Crystal  System  Method  Remark  Reaction barrier measured from the adsorbed reactant [eV]
Rh(hfac)(CO)2* → Rh(hfac)(CO)* + CO* on Rh(111) with 10.2 Si atoms nm⁻² preadsorbed  1.57 nm² cell, hfac: hexafluoroacetylacetonate  RPBE//rev-vdW-DF2  the surface itself rearranges; the barrier may be too high, as the path starts above the reactants' lowest state  0.75